Calculated properties

Q: What does r2SCAN give for a Zn atom (bonded to 4 O at 1.94 to 2.02 Å) in InGaZnO4 (amorphous, low density, 5.24 g/cm³) (defect-free, quenched sample 2) (remark: such values missed their lab check; a learned potential made the glass)?
A: The ⁶⁷Zn NQCC (C_Q) is 53.7 MHz and the asymmetry ηQ of the quadrupole coupling tensor is 0.12.